DFT results

LDA (VWN) run on TaHf3N4 [P-6m2, No. 187] finished: density of states within about 0.2 eV of the Fermi energy = 0.343 states/eV per atom
r²SCAN run on HfZrZn2 [Fm-3m] finished: unit-cell parameter a = 6.602 angstrom, density ρ = 9.244 g cm⁻³, mean NN distance = 2.859 angstrom